| Compound | Case | Method | Remark | ΔE_TS relative to a lone neutral passivated DB and H2O gas [eV] |
|---|---|---|---|---|
| near-interface Si dangling bond with one Si–Si and two Si–O back bonds in a stack of SiO2 on Si0.75Ge0.25(110) coherently strained to Si | 1.4 Å into the amorphous SiO2 from interface 1, total charge 0, reaction: Si-Cl + H2O → Si-OH + HCl | r²SCAN | one path at one site in one model; a higher saddle may be missing; not checked against measurements | 0.76 |
| silicon dangling bond back-bonded to three silicon atoms near the interface of HfO2 with Si(001) | 0.7 Å into the Si from interface 2, the lower (001) face of Si against HfO2, total charge 0, reaction: Si-Cl + H2O → Si-OH + HCl | r2SCAN+rVV10 | one path at one site in one model; an end point may not be fully relaxed; more than one step, with one saddle converged; not checked against measurements | 1.04 |